Computed values

[PET-OMat-S (machine-learned potential)] YNi2Cu (R-3m): lowest optical phonon frequency at Γ (imaginary shown as negative) = 82.05 1/cm
[HISS] Ba2Sr3Ga5Sn (P-6m2), neutral H at an interstitial site (H_i), cell size N_atoms = 33: near-Fermi-level density of states (DOS, window half-width ≈ 0.4 eV) = 0.238 states/eV per atom
[vdW-DF3-opt2] Ti2PS2 (R-3m), sheet, 2 layers: near-Fermi-level density of states (DOS, window half-width ≈ 0.2 eV) = 0.465 states/eV per atom
[HSE06] cubic perovskite SrSiO3, Hf-for-Sr substitution (HfSr), site fraction 1/8 (remark: doubtful: the moment doesn't fit the electron count, so bands are partly filled on this k-mesh): calculated largest spacing between adjacent energy levels near the Fermi level = 2.896 eV, calculated gap between the highest occupied and lowest unoccupied levels = 0.000 eV, total magnetic moment per cell = 1 Bohr magnetons, maximum local spin moment = 0.045 Bohr magnetons
[r2SCAN] Sr2TiOsO6 (Fm-3m), neutral vacancy on the Os sublattice (VOs), 40 atoms per supercell, pure elements as reference (remark: doubtful): energy of formation = 3.21 eV
[HSE06] CaPb2Te3 (P-3m1): calculated largest spacing between adjacent energy levels near the Fermi level = 1.637 eV, calculated gap between the highest occupied and lowest unoccupied levels = 1.637 eV
[r2SCAN] ZrAuAl2 (Cmcm), (001) facet, t_film = 13.4 Å: surface energy = 1.72 J m⁻²
[PBEsol] sulphotsumoite (Bi3Te2S): calculated gap between the highest occupied and lowest unoccupied levels = 0.000 eV
[HLE16] In4GaPAs4 (Cm): directionally averaged hole effective mass (harmonic mean) = 0.071 m₀
[r2SCAN] MgSnFeF6 (C2): maximum local spin moment = 3.516 Bohr magnetons
[PBEsol] CaPdNiP2, thin film exposing the (100) face, thickness ≈ 8 Å, Ba substituted for the outermost Ca: near-Fermi-level density of states (DOS, window half-width ≈ 0.2 eV) = 0.416 states/eV per atom
[HSE06] K2Al2SeSTe2 (C2): formation energy from the elements = -1.09 eV atom⁻¹